Simulation summary

Compound; Symmetry; System; Functional; Remark; Result
a-Al2O3-coated a-SiO2; -; "O atom (bonded to 3 Al at 1.75 to 1.88 Å; 4.2 Å from the defect's centre; 5.3 Å into the amorphous Al2O3 from the interface) at interstitial H (charge +1; 5.1 Å into the amorphous Al2O3 from the interface) in a stack"; HSE06 ΔSCF; "atoms' shifts narrowly missed their lab check; one small model of the interface; includes a wider rearrangement of the stack"; O 1s core-level shift relative to the same atom in the defect-free structure 0.41 eV
Mo(110)–amorphous Al2O3–Mo(110) junction with O added at an areal density of 6.2 nm⁻²; -; "O atom (bonded to 3 Al at 1.76 to 1.87 Å; 2.7 Å from the defect's centre; 3.7 Å into the amorphous Al2O3 from the electrode's outer plane) at an O vacancy (1.2 Å outside the electrode's outer plane) in a stack"; PBEsol ΔSCF on r2SCAN geometries; "atoms' shifts narrowly missed their lab check; one small model of the interface; the stack has a lower, rebuilt form"; "O 1s core-level shift relative to the same atom in the defect-free structure 0.03 eV; O 1s binding-energy shift excluding final-state screening, vs. the same atom with no defect 0.19 eV; final-state component of the O 1s CLS vs. the same atom in the defect-free cell -0.16 eV"
amorphous In-Ga oxide (In:Ga = 1:5); -; "O atom (neighbours Ga at 1.87 Å (which has 4 O), Ga at 1.90 Å (5 O), Ga at 1.93 Å (4 O); 2.35 Å from the defect) at interstitial H (charge -1; as H on metal; nearest metals Ga at 1.7 Å, Ga at 1.8 Å, Ga at 2.3 Å, Ga at 2.8 Å and In at 3.3 Å)"; HSE06 ΔSCF on r2SCAN geometries; "not checked against measurements; a learned potential made the glass; usually not the lowest form at this charge; without the cell's charged background, about 0.2 eV higher per unit of positive charge"; O 1s chemical shift in binding energy, referenced to the average of all O sites in the defect-free film -0.13 eV
CH3-functionalized a-SiO2 with 4.1 Si-CH3 sites per nm²; -; "O atom (in a molecule with no bond to the surface; bonded to H and C; donating an H bond to O) of intact adsorbed CF3COOH, θ = 0.69 nm⁻²"; HSE06 ΔSCF on r2SCAN+rVV10 geometries; "not checked against measurements; one small patch, and a learned potential made the glass"; O 1s core-level shift (CLS) from the O with H and C as bonded neighbors in an isolated CF3COOH molecule -2.14 eV
α-Al2O3; R-3c; Sb on Al's site, charge 0, atom: O with 3 Al at 1.81 to 1.91 Å, 1 Sb at 2.12 Å and 1 O at 2.32 Å, 2.1 Å from the defect; r2SCAN ΔSCF; such values missed their lab check; "binding-energy shift of the O 1s photoemission peak from its position in the defect-free material -0.69 eV; O 1s initial-state CLS vs. defect-free bulk -0.25 eV; final-state relaxation contribution to the O 1s BE shift from the perfect-lattice value -0.44 eV"
non-crystalline In–Ga–Zn oxide with [In]:[Ga]:[Zn] = 1:2:1; -; "O atom (neighbours Ga at 1.84 Å (which has 4 O), Ga at 1.86 Å (4 O), Zn at 1.90 Å (4 O); 2.65 Å from the defect) at an O vacancy holding one H (charge +1; as H on metal; the missing O was bonded to 3 Ga; nearest metals Ga at 1.7 Å, Ga at 2.7 Å, Zn at 3.2 Å, Ga at 3.3 Å and Zn at 3.5 Å)"; r2SCAN ΔSCF; "not checked against measurements; a learned potential made the glass; without the cell's charged background, about 0.2 eV higher per unit of positive charge"; O 1s chemical shift in binding energy, referenced to the average of all O sites in the defect-free film 0.55 eV
SiO2-covered Si(001); -; "O atom (bonded to 2 Si at 1.62 to 1.63 Å with an angle of 131°; 3.3 Å from the defect's centre; 3.0 Å into the amorphous SiO2 from the interface) at a Si dangling bond (backed by three Si, a model of the Pb1 centre) with added SH (charge 0; 0.4 Å into the amorphous SiO2 from the interface) in a stack"; r2SCAN ΔSCF on HSE06 geometries; "atoms' shifts narrowly missed their lab check; one small model of the interface"; core-level shift (CLS) of O 1s from its mean binding energy inside the pristine (defect-free) amorphous SiO2 -0.21 eV
melt-quenched amorphous InGaZnO4 (quench rate 270 K/ps); -; "O atom (of a hydroxyl; neighbours Zn at 2.08 Å (which has 5 O), Zn at 2.11 Å (4 O), In at 2.19 Å (5 O); H at 0.975 Å; 0.98 Å from the defect) at interstitial H (charge +1; as a hydroxyl; nearest metals Zn at 2.5 Å, Zn at 2.5 Å, In at 2.7 Å, Ga at 3.0 Å and Ga at 3.0 Å)"; LAK ΔSCF on r2SCAN geometries; "a learned potential made the glass; without the cell's charged background, about 0.2 eV higher per unit of positive charge"; O 1s chemical shift in binding energy, referenced to the average of all O sites in the defect-free film 2.04 eV
amorphous Al2O3 on amorphous InGaZn4O7; -; "O atom (bonded to 2 Al at 1.77 to 1.90 Å and 1 Ga at 1.86 Å; 0.4 Å into the amorphous Al2O3 from the interface) in a stack"; PBEsol ΔSCF on HSE06 geometries; "atoms' shifts narrowly missed their lab check; one small model of the interface; includes this model's interface dipole"; "O 1s binding energy shift relative to the average inside the amorphous InGaZn4O7 1.13 eV; O 1s XPS shift (initial-state part, referenced to the average peak position inside the amorphous InGaZn4O7 film) 0.12 eV; final-state contribution to the O 1s core-level shift relative to the mean line inside the amorphous InGaZn4O7 1.01 eV"
amorphous Ga-Zn oxide (Ga:Zn = 2:1); -; "O atom (neighbours Ga at 1.81 Å (which has 4 O), Ga at 1.85 Å (4 O), Ga at 2.17 Å (4 O); 2.59 Å from the defect) at an O vacancy holding one H (charge -1; as H on metal; the missing O was bonded to 3 Ga; nearest metals Ga at 1.4 Å, Ga at 1.6 Å, Ga at 2.2 Å, Ga at 3.4 Å and Zn at 3.4 Å)"; LAK ΔSCF on r2SCAN geometries; "not checked against measurements; a learned potential made the glass; metals trap two of the electrons, and in HSE06 such forms are almost never as stable as charge +1; without the cell's charged background, about 0.2 eV higher per unit of positive charge"; O 1s chemical shift in binding energy, referenced to the average of all O sites in the defect-free film -0.17 eV
amorphous gallium-zinc oxide (1:1 Ga:Zn); -; "O atom (neighbours Ga at 1.83 Å (which has 4 O), Ga at 1.91 Å (3 O), Zn at 1.95 Å (4 O); 2.62 Å from the defect) at interstitial H (charge -1; as H on metal; nearest metals Ga at 1.6 Å, Zn at 2.4 Å, Ga at 3.0 Å, Ga at 3.2 Å and Zn at 3.3 Å)"; HSE06 ΔSCF on r2SCAN geometries; "not checked against measurements; a learned potential made the glass; usually not the lowest form at this charge; without the cell's charged background, about 0.2 eV higher per unit of positive charge"; O 1s chemical shift in binding energy, referenced to the average of all O sites in the defect-free film 0.03 eV
amorphous HfO2 surface with OH at an areal density of 6.7 nm⁻²; -; "O atom (bonded to C and Si, and to Hf of the surface; one of 2 alike) of intact adsorbed Si(OEt)4, θ = 0.84 nm⁻²"; r2SCAN ΔSCF on r2SCAN+rVV10 geometries; "not checked against measurements; one small patch, and a learned potential made the glass; a bond of the surface opens"; "O 1s CLS (ref. O bonded to C and Si in Si(OEt)4 gas) -0.29 eV; initial-state part of the O 1s shift (relative to O bonded to C and Si in gaseous Si(OEt)4) 1.12 eV; final-state (screening) part of the O 1s shift (relative to O bonded to C and Si in gaseous Si(OEt)4) -1.41 eV"
film of SiO2 on (001) Si0.75Ge0.25 fully strained to Si; -; "O atom (bonded to 2 Si at 1.63 to 1.64 Å with an angle of 146°; 2.6 Å from the defect's centre; 4.5 Å into the amorphous SiO2 from the interface) at an O vacancy (charge 0; 3.0 Å into the amorphous SiO2 from the interface) in a stack"; r2SCAN ΔSCF on HSE06 geometries; "atoms' shifts narrowly missed their lab check; one small model of the interface; the alloy is an ordered stand-in"; core-level shift (CLS) of O 1s from its mean binding energy inside the pristine (defect-free) amorphous SiO2 -0.24 eV
amorphous In-Ga-Zn oxide (In:Ga:Zn = 5:1:3); -; O atom (of those within 4 Å) whose 1s level changes most at an O vacancy (charge +2); HSE06 ΔSCF on r2SCAN geometries; "not checked against measurements; a learned potential made the glass; without the cell's charged background, about 0.2 eV higher per unit of positive charge; some sites aren't minima in HSE06; some sites include a lasting rearrangement of the glass"; "mean shift in O 1s core-electron binding energy (ΔCEBE) across 16 sites, measured from the oxygen average in the defect-free film 0.25 eV; XPS binding-energy shift of O 1s from the oxygen average in the defect-free film (lowest value among 16 sites) -0.47 eV; O 1s binding energy minus its mean over O atoms in the defect-free film, highest of 16 sites 1.11 eV; mean core-level binding-energy shift ΔEB of O 1s (3 sites bonded to 2 In and 2 Zn, zero at the O average of the defect-free film) 0.13 eV; mean core-level binding-energy shift ΔEB of O 1s (4 sites bonded to 3 In and 1 Zn, zero at the O average of the defect-free film) 0.47 eV"
SiO2 on InGaZnO4 (both amorphous, model 2); -; "O atom (bonded to 2 Ga at 1.93 to 1.99 Å and 2 Zn at 2.11 Å; 3.9 Å from the defect's centre; 3.9 Å into the amorphous InGaZnO4 from the interface) at N on O's site with added H (charge 0; 0.6 Å into the amorphous InGaZnO4 from the interface) in a stack"; HSE06 ΔSCF; "atoms' shifts narrowly missed their lab check; one small model of the interface"; core-level shift (CLS) of O 1s from its mean binding energy inside the pristine (defect-free) amorphous InGaZnO4 0.69 eV
non-crystalline In–Ga–Zn oxide with [In]:[Ga]:[Zn] = 2:1:2; -; "O atom (neighbours Ga at 1.91 Å (which has 5 O), In at 2.04 Å (5 O), In at 2.19 Å (6 O); 3.23 Å from the defect) at an O vacancy holding one H (charge -1; as H on metal; the missing O was bonded to 3 In; nearest metals In at 2.1 Å, In at 2.1 Å, In at 2.2 Å, Ga at 3.3 Å and In at 3.3 Å)"; r2SCAN ΔSCF; "not checked against measurements; a learned potential made the glass; metals trap two of the electrons, and in HSE06 such forms are almost never as stable as charge +1; without the cell's charged background, about 0.2 eV higher per unit of positive charge"; O 1s chemical shift in binding energy, referenced to the average of all O sites in the defect-free film -0.92 eV
amorphous Al2O3 on cubic bixbyite In2O3(001); -; "O atom (bonded to 4 Al at 1.75 to 2.05 Å; 4.6 Å into the amorphous Al2O3 from the interface) in a stack"; HSE06 ΔSCF; "atoms' shifts narrowly missed their lab check; one small model of the interface; includes this model's interface dipole"; core-level O 1s binding-energy shift (relative to the mean line inside the bixbyite In2O3) 1.32 eV
bare AlN(10-10); -; "O atom (in C2H3O2; bonded to C, and to Al of the surface; one of 2 alike) of reacted acetic acid (split into C2H3O2 (on Al) and H (on N)), coverage 1.08 per nm²"; r2SCAN ΔSCF on r2SCAN+rVV10 geometries; "not checked against measurements; other products may be lower"; "chemical shift ΔEb of the oxygen 1s binding energy relative to oxygen bonded to carbon in AcOH vapour -0.28 eV; initial-state contribution to the O 1s core-level shift relative to O bonded to C in gas-phase AcOH 1.35 eV; final-state effect on the O 1s core-electron binding energy shift from O bonded to C in gaseous AcOH -1.63 eV"
HfO2 on the Ga-terminated GaAs(001) surface; -; "O atom (bonded to 4 Hf at 2.07 to 2.27 Å; 6.0 Å into the amorphous HfO2 from the interface) in a stack"; PBEsol ΔSCF on HSE06 geometries; "atoms' shifts narrowly missed their lab check; one small model of the interface"; "O 1s binding energy shift relative to the average inside the amorphous HfO2 0.56 eV; O 1s XPS shift (initial-state part, referenced to the average peak position inside the amorphous HfO2 film) 0.48 eV; final-state contribution to the O 1s core-level shift relative to the mean line inside the amorphous HfO2 0.08 eV"
Si(100)-(2×1):H with H–Si–Si–H dimers; -; "O atom (in C3CoNO4; bonded to C; one of 3 alike) of reacted Co(CO)3(NO) (inserted into a surface Si-Si bond), θ = 0.85 nm⁻²"; r2SCAN ΔSCF on r2SCAN+rVV10 geometries; "not checked against measurements; other products may be lower; less sure, as electrons probably drifted into a level that the hole pulls down"; "chemical shift ΔEb of the oxygen 1s binding energy relative to oxygen bonded to carbon in Co(CO)3(NO) vapour -2.06 eV; final-state effect on the O 1s core-electron binding energy shift from O bonded to C in gaseous Co(CO)3(NO) -1.74 eV"
hydroxylated (-111) face of monoclinic-phase ZrO2 bearing 4.5 bridging OH groups per square nanometer; -; "O atom (bonded to H and C, and to Zr of the surface; donating an H bond to O) of intact adsorbed MeOH, θ = 0.75 nm⁻²"; PBEsol ΔSCF on r2SCAN+rVV10 geometries; "not checked against measurements; a bond of the surface opens"; chemical shift ΔEb of the O 1s binding energy relative to O bound to H and C in gaseous methyl alcohol -1.79 eV
amorphous indium-gallium oxide (2:1 In:Ga); -; "O atom (of a hydroxyl; neighbours In at 2.17 Å (which has 6 O), In at 2.19 Å (6 O), In at 2.24 Å (6 O); H at 1.013 Å; 1.01 Å from the defect) at interstitial H (charge +1; as a hydroxyl; nearest metals In at 2.4 Å, In at 2.6 Å, In at 2.7 Å, In at 2.7 Å and Ga at 2.9 Å)"; LAK ΔSCF on r2SCAN geometries; "a learned potential made the glass; without the cell's charged background, about 0.2 eV higher per unit of positive charge"; O 1s chemical shift in binding energy, referenced to the average of all O sites in the defect-free film 1.44 eV
bixbyite diindium trioxide; Ia-3, no. 206; native oxygen interstitial, charge -2, atom: O with 4 In at 2.14 to 2.21 Å and 6 O at 2.56 to 2.61 Å, part of the defect; PBEsol ΔSCF on r2SCAN geometries; such values missed their lab check; binding-energy shift of the O 1s photoemission peak from its position in the defect-free material -1.99 eV
amorphous Ga2O3; -; "O atom (neighbours Ga at 1.77 Å (which has 4 O), Ga at 1.89 Å (5 O), Ga at 1.96 Å (3 O); 3.34 Å from the defect) at an O vacancy holding one H (charge -1; as H on metal; the missing O was bonded to 3 Ga; nearest metals Ga at 1.7 Å, Ga at 1.9 Å, Ga at 2.3 Å, Ga at 3.4 Å and Ga at 3.6 Å)"; LAK ΔSCF on r2SCAN geometries; "not checked against measurements; a learned potential made the glass; metals trap two of the electrons, and in HSE06 such forms are almost never as stable as charge +1; without the cell's charged background, about 0.2 eV higher per unit of positive charge"; O 1s chemical shift in binding energy, referenced to the average of all O sites in the defect-free film -0.86 eV